Calculations on gaseous ZrBr3⁻ (triplet, anion of: zirconium tribromide) with PBE0-D3(BJ)//ωB97X-D3(BJ) (remark: the singlet is spin-contaminated, so the true gap may differ much; a ground state's spin is unsure) yield an electronic energy of the singlet relative to the triplet of 0.11 eV.

Calculations on gaseous MoCl3(NCMe)2⁺ (triplet, cation of: bis(acetonitrile)trichloromolybdenum) with PBE0-D3(BJ)//ωB97X-D3(BJ) (remark: the singlet is spin-contaminated, so the true gap is probably about twice this) yield an electronic energy of the singlet relative to the triplet of 0.34 eV.

With ωB97M-V//ωB97X-D3(BJ), we obtain for gaseous Os(OH)2 (name: dihydroxoosmium) (remark: the singlet is spin-contaminated, so the true gap may differ much; a ground state's spin is unsure) an electronic energy of the singlet relative to the triplet of 0.16 eV.

With B2GP-PLYP-D3(BJ)//ωB97X-D3(BJ), we obtain for gaseous NiF⁺ (triplet, cation of: nickel monofluoride) (remark: the singlet is spin-contaminated, so the true gap is probably about twice this) an electronic energy of the singlet relative to the triplet of 0.64 eV.

Calculations on gaseous VI2⁺ (triplet, cation of: vanadium diiodide) with PBE0-D3(BJ)//ωB97X-D3(BJ) (remark: the singlet is spin-contaminated, so the true gap is probably about twice this) yield an electronic energy of the singlet relative to the triplet of 0.52 eV.

Calculations on gaseous GeMe⁻ (triplet, anion of: methylgermanium) with r²SCAN-D4//ωB97X-D3(BJ) (remark: the singlet is spin-contaminated, so the true gap is probably about twice this) yield an electronic energy of the singlet relative to the triplet of 0.20 eV.

Calculations on gaseous TiF2(NMe2)⁻ (triplet, anion of: (dimethylamido)difluorotitanium) with PBE0-D3(BJ)//ωB97X-D3(BJ) (remark: a ground state's spin is unsure) yield an electronic energy of the singlet relative to the triplet of 0.22 eV.

With ωB97M-V//ωB97X-D3(BJ), we obtain for gaseous MoCpF2⁺ (triplet, cation of: (cyclopentadienyl)difluoromolybdenum) (remark: the singlet is spin-contaminated, so the true gap may differ much; a ground state's spin is unsure) an electronic energy of the singlet relative to the triplet of 0.12 eV.

With r²SCAN-D4//ωB97X-D3(BJ), we obtain for gaseous NiCl⁺ (triplet, cation of: nickel monochloride) (remark: the singlet is spin-contaminated, so the true gap is probably about twice this) an electronic energy of the singlet relative to the triplet of 0.62 eV.

With r²SCAN-D4//ωB97X-D3(BJ), we obtain for gaseous ZrCp2 (name: bis(cyclopentadienyl)zirconium) (remark: the singlet is spin-contaminated, so the true gap is probably about twice this) an electronic energy of the singlet relative to the triplet of 0.17 eV.

With ωB97M-V//ωB97X-D3(BJ), we obtain for gaseous V(SiH3)Cl3⁺ (triplet, rearranged, cation of: trichloro(silyl)vanadium) (remark: the singlet is spin-contaminated, so the true gap is probably about twice this) an electronic energy of the singlet relative to the triplet of 0.32 eV.

With r²SCAN-D4//ωB97X-D3(BJ), we obtain for gaseous RuH2F⁻ (triplet, anion of: fluorodihydridoruthenium) (remark: the singlet is spin-contaminated, so the true gap is probably about twice this) an electronic energy of the singlet relative to the triplet of 0.43 eV.

Calculations on gaseous IrO⁻ (triplet, anion of: iridium monoxide) with B2GP-PLYP-D3(BJ)//ωB97X-D3(BJ) (remark: the singlet is spin-contaminated, so the true gap is probably about twice this) yield an electronic energy of the singlet relative to the triplet of 0.28 eV.

Calculations on gaseous V(O)H2⁺ (triplet, rearranged, cation of: dihydridooxovanadium) with r²SCAN-D4//ωB97X-D3(BJ) (remark: the singlet is spin-contaminated, so the true gap is probably about twice this) yield an electronic energy of the singlet relative to the triplet of 0.16 eV.

With r²SCAN-D4//ωB97X-D3(BJ), we obtain for gaseous TiCl(NH2) (name: amidochlorotitanium) (remark: the singlet is spin-contaminated, so the true gap is probably about twice this) an electronic energy of the singlet relative to the triplet of 0.42 eV.

With r²SCAN-D4//ωB97X-D3(BJ), we obtain for gaseous Ru(acac)3⁺ (triplet, cation of: tris(acetylacetonato)ruthenium) (remark: the singlet is spin-contaminated, so the true gap is probably about twice this) an electronic energy of the singlet relative to the triplet of 0.27 eV.